[r²SCAN] Au6 La1 Si2 in P4/mmm, point defect Ge_Si, 1 of 8 replaced: lattice constant a = 4.391 angstrom, cell length c = 8.761 angstrom, average distance from the dopant site to its 5 nearest neighbors = 2.576 angstrom, relative change in volume per atom = 0.530 %